Calculations on Mn2FeAl in Fm-3m with PBEsol (remark: not the ground state) yield a net magnetic moment of 1.72 μB/atom.
With HSE06, we obtain for Ti3Ir in Fm-3m, cubic (remark: not the ground state) a net magnetic moment of 0.76 μB/atom.
With PBEsol, we obtain for MoMnF5 in C2/c, monoclinic a net magnetic moment of 0.29 μB/atom.
Calculations on Pb2MnZnO2SeS in P3m1 with HSE06 yield a net magnetic moment of 0.62 μB/atom.